DFT results

DFT (PBEsol) predicts that Al₃AsSb₂ (#156) (remark: without LO-TO splitting) has a highest zone-center phonon of 353 cm-1.
DFT (PBEsol) gives In3PSb2 (Imm2) (remark: without LO-TO splitting) a highest zone-center phonon of 301 cm-1.
HSE06 hybrid DFT gives Sc₂RuPt (#123) (remark: doubtful) a mean Fermi velocity of 6.810 10⁵ m/s.
PET-OMat-S (machine-learned potential) gives TiTaWAl (#99) a lowest optical phonon at the zone centre (negative if imaginary) of 134.9 cm⁻¹.
HSE06 hybrid DFT predicts that YAl₂GaN₄ (#25) has a lowest optical phonon at the zone centre (negative if imaginary) of 131.3 cm⁻¹.
B1WC predicts that RbK₂LuBr₆ (#146) has a volume of 38.6 Å³/atom.
DFT-LDA predicts that Ta₂NbV₃AsP₅ (#8) has a density of states within about 0.4 eV of the Fermi level of 0.367 states/eV per atom.
r2SCAN meta-GGA predicts that PdIr₇Si₄ (#121) has an elastic constant C33 of 472.2 GPa, an elastic constant C44 of 41.39 GPa, a Poisson's ratio (Hill average) of 0.372, a longitudinal speed of sound in a polycrystal of 4.944 km/s, a transverse speed of sound in a polycrystal of 2.231 km/s and an elastic Debye temperature of 305.3 K.
WC gives BaAg₂VS₄ (#23) a magnetic moment of 0.13 μB/atom.
r²SCAN+D4 predicts that silver gallium ditelluride (AgGaTe₂) (#166) (on the lattice of InGaTe2) has a density of states within about 0.2 eV of the Fermi level of 0.560 states/eV per atom and a mean Fermi velocity of 5.616 10⁵ m/s.
PET-OMAD-S (machine-learned potential) predicts that W₃Ir (#223) has a shear modulus (Hill average) of 112.8 GPa, a Young's modulus (Hill average) of 302.8 GPa, an elastic constant C11 of 582.2 GPa, an elastic constant C12 of 186.7 GPa, an elastic constant C44 of 76.07 GPa and a Poisson's ratio (Hill average) of 0.342.
PET-OMat-S (machine-learned potential) predicts that Ru₂AuGa₄ (#139) (remark: without LO-TO splitting) has a highest zone-center phonon of 233 cm-1.
r2SCAN meta-GGA predicts that Zr₄CuGaC₂ (#187) has a density of states within about 0.2 eV of the Fermi level of 0.507 states/eV per atom.
r2SCAN meta-GGA gives ordered Mg₀.₅Cd₀.₂₅Zn₀.₂₅O (#99) a volume of 10.6 Å³/atom.
r²SCANh gives ScAl2N3 (Immm) a calculated band gap of 2.56 eV.
r2SCAN meta-GGA gives CaPtGeSi₂ (#107) (on the lattice of CaNiGeSi2) a mean distance to the nearest neighbour of 2.492 Å and a mean distance from the Pt site to its 5 nearest neighbours of 2.348 Å.